lithium zinc oxide Li₂ZnO₂ (space group P2₁/c, #14)
functional: PBE
mean first-shell distance ⟨R⟩ for the Li site: 2.021 Å